r2SCAN run on Ir5Pt (Cmmm, #65), (100) face, 7.7 Å film (remark: doubtful) finished: DOS near E_F (about ±0.2 eV) = 1.350 states/eV per atom
HSEsol run on RhNi (I41/amd) (remark: doubtful: a missing or small moment may come from starting with too little spin, or none) finished: DOS near E_F (about ±0.2 eV) = 0.866 states/eV per atom
r2SCAN+SOC run on Al6Au3Sr2 (P-62m, #189), (10-10) face, 13.7 Å film (remark: doubtful) finished: DOS near E_F (about ±0.2 eV) = 0.441 states/eV per atom
HSE06 run on Ag2AlBa, (11-20) slab, about 11 Å thick (on the ordered crystal's own axes), with Cu for the outermost Ag finished: DOS near E_F (about ±0.2 eV) = 0.571 states/eV per atom
r2SCAN run on MoPt2, (001) film, about 12 Å thick, with Au for the outermost Pt finished: DOS near E_F (about ±0.2 eV) = 0.737 states/eV per atom
HSEsol run on Ba3Ga2Ge2 (Immm), (010) surface, 10.0 Å film finished: DOS near E_F (about ±0.2 eV) = 0.528 states/eV per atom
r2SCAN run on AlSb2Ti5 (I4/mcm, #140), (101) face, 9.2 Å film finished: DOS near E_F (about ±0.2 eV) = 1.068 states/eV per atom
HSE06 run on Co5Ir (P-62m, #189), (10-10) face, 15.1 Å film finished: DOS near E_F (about ±0.2 eV) = 0.220 states/eV per atom, spin polarisation near the Fermi level = -3.92 %, largest local spin magnetic moment μ_spin = 2.158 Bohr magnetons
LDA run on Cd2SSe (Pmmn) finished: DOS near E_F (about ±0.2 eV) = 0.258 states/eV per atom
WC run on AlCu2Ta (P4mm, #99), (110) face, 8.0 Å film finished: DOS near E_F (about ±0.2 eV) = 0.603 states/eV per atom
r2SCAN run on AlMnSi (P4/nmm, #129), (001) face, 11.4 Å film finished: DOS near E_F (about ±0.2 eV) = 0.306 states/eV per atom, spin polarisation near the Fermi level = 19.72 %, largest local spin magnetic moment μ_spin = 2.051 Bohr magnetons
PBEsol run on LaRhPdIn2 (P4/nmm), (100) surface, 9.1 Å film finished: DOS near E_F (about ±0.2 eV) = 0.592 states/eV per atom
rev-vdW-DF2 run on Si3VW4 (I4/mcm, #140), (100) face, 9.6 Å film finished: DOS near E_F (about ±0.2 eV) = 0.702 states/eV per atom
vdW-DF-cx run on La3Rh2In3 (P-62m), (10-10) surface, 6.6 Å film (remark: doubtful) finished: DOS near E_F (about ±0.2 eV) = 0.791 states/eV per atom
r2SCAN run on LaSb (P4/mmm, #123), (110) face, 17.5 Å film (remark: doubtful) finished: DOS near E_F (about ±0.2 eV) = 0.377 states/eV per atom
r2SCAN run on HfSe6TiV (Cm, #8), nanosheet, 1 layer finished: DOS near E_F (about ±0.2 eV) = 0.333 states/eV per atom, spin polarisation near the Fermi level = 69.72 %, largest local spin magnetic moment μ_spin = 1.437 Bohr magnetons
PBEsol run on IrSi (P21/c, #14), (100) face, 4.2 Å film finished: DOS near E_F (about ±0.2 eV) = 0.241 states/eV per atom
TASK run on CsPrS2 (R-3m, #166) finished: DOS near E_F (about ±0.2 eV) = 1.737 states/eV per atom, mean Fermi velocity ⟨v_F⟩ = 0.366 10⁵ m/s, spin polarisation near the Fermi level = 100 %, largest local spin magnetic moment μ_spin = 1.882 Bohr magnetons
WC run on AuMoTi2 (P4/mmm, #123), (110) face, 11.3 Å film finished: DOS near E_F (about ±0.2 eV) = 0.939 states/eV per atom
r2SCAN+D4 run on ordered AgBr0.5Cl1.5 (Pm, #6) finished: DOS near E_F (about ±0.2 eV) = 0.785 states/eV per atom
r2SCAN run on La3Zn2 (I4/mmm, #139), (110) face, 7.9 Å film (remark: doubtful) finished: DOS near E_F (about ±0.2 eV) = 0.824 states/eV per atom
r2SCAN run on AlNi3U2 (P63/mmc, #194), (10-10) face, 4.5 Å film finished: DOS near E_F (about ±0.2 eV) = 0.896 states/eV per atom, spin polarisation near the Fermi level = 39.90 %, largest local spin magnetic moment μ_spin = 2.457 Bohr magnetons
r2SCAN+SOC run on BiGaSr (Pnma, #62), (110) face, 8.4 Å film finished: DOS near E_F (about ±0.2 eV) = 0.251 states/eV per atom
HSE06 run on MoTa3 (Immm, #71), (010) face, 6.9 Å film (remark: doubtful) finished: DOS near E_F (about ±0.2 eV) = 0.916 states/eV per atom
SOGGA run on Po (Pm-3m), (111) surface, 11.4 Å film (remark: doubtful) finished: DOS near E_F (about ±0.2 eV) = 0.834 states/eV per atom
HISS+SOC run on S6Sc5Y (C2/m, #12), (010) face, 11.0 Å film (remark: doubtful) finished: DOS near E_F (about ±0.2 eV) = 0.328 states/eV per atom
vdW-DF-cx run on MoO2Sc (R-3m, #166), (11-20) face, 4.5 Å film (remark: doubtful: a missing or small moment may come from starting with too little spin, or none) finished: DOS near E_F (about ±0.2 eV) = 0.565 states/eV per atom
r2SCAN run on Ta10W (C2/m, #12), (100) face, 17.5 Å film finished: DOS near E_F (about ±0.2 eV) = 1.065 states/eV per atom
MS-B86bl run on V3S2 (I4/mmm), sheet, 1 layer (remark: doubtful) finished: DOS near E_F (about ±0.2 eV) = 0.560 states/eV per atom
PBEsol run on Co3Rh (Pm-3m, #221), (311) face, 5.4 Å film finished: DOS near E_F (about ±0.2 eV) = 1.364 states/eV per atom, spin polarisation near the Fermi level = -53.23 %, largest local spin magnetic moment μ_spin = 1.949 Bohr magnetons
SOGGA run on Ag2CuMg (Fm-3m, #225), (110) face, 11.1 Å film finished: DOS near E_F (about ±0.2 eV) = 0.335 states/eV per atom
MS0 run on O4WZr (I41/amd, #141), (110) face, 3.5 Å film finished: DOS near E_F (about ±0.2 eV) = 0.632 states/eV per atom